DFT results

surface reaction Al(CH3)2Cl_ads → Al(CH3)Cl_ads + CH3_ads at the Al/Ni-terminated (110) surface of NiAl by rev-vdW-DF2 → Al-C bond length in the transition state (breaking bond) 2.88 angstrom, imaginary frequency of the transition state (magnitude, rigid slab) 74 cm⁻¹, transition-state net Bader charge of the adsorbate -0.22 e, zero-point energy correction to the forward activation energy -0.01 eV